Calculated properties

water attack on cluster-modeled SiGe (Si(OH)3-Ge(GeH3)3) with Si-Ge bond rupture in aqueous solution, 3 additional explicit water molecules, pure water, associative mechanism by ωB97M-V/SMD//B3LYP-D4 (remark: this method missed its lab check; ωB97M-V's barriers for Ge and SiGe are far above those from measured etch rates) => gas-phase electronic contribution to the activation free energy at 25 °C 19.4 kJ/mol, contribution of implicit solvation to the free energy of activation at 25 °C -10.1 kJ/mol, ΔZPE‡ at 25 °C 3.9 kJ/mol, ΔH‡_thermal (25 °C, excl. ZPE) -3.0 kJ/mol, entropic contribution (−TΔS‡) to the Gibbs free energy of activation at 25 °C 50.8 kJ/mol
HF attack on cluster-modeled low-k organosilicate (Si(OH)3-CH3) in water with Si-C bond rupture, associative pathway, 2 additional explicit waters, etchant concentration 1 mol/L by ωB97M-V/SMD//B3LYP-D4 (remark: this method missed its lab check) => gas-phase electronic contribution to the activation free energy at 25 °C 58.1 kJ/mol, contribution of implicit solvation to the free energy of activation at 25 °C 48.5 kJ/mol, ΔZPE‡ at 25 °C 6.9 kJ/mol, ΔH‡_thermal (25 °C, excl. ZPE) -4.7 kJ/mol, entropic contribution (−TΔS‡) to the Gibbs free energy of activation at 25 °C 58.9 kJ/mol